{"formula": "a-Ga-Zn-O (cation ratio Ga:Zn = 1:1)", "case": "Zn atom (bonded to 4 O at 1.92 to 2.08 Å), defect-free, melt-quenched sample 4", "xc": "r²SCAN with semicore states", "remark": "such values missed their lab check; a learned potential made the glass", "QCC C_Q for Zn-67 [MHz]": 24.8}
{"formula": "a-InGaZnO (In:Ga:Zn = 2:1:3)", "case": "Zn atom (bonded to 4 O; to 5 O without the defect; 2.30 Å from the defect) at an O vacancy (charge +2; the missing O was bonded to 1 Ga and 3 Zn; nearest metals Zn at 2.3 Å, Zn at 2.4 Å, Zn at 2.6 Å, Ga at 3.0 Å and Zn at 3.4 Å)", "xc": "r²SCAN", "remark": "such values missed their lab check; a learned potential made the glass", "QCC C_Q for Zn-67 [MHz]": -16.0, "quadrupolar asymmetry": 0.30}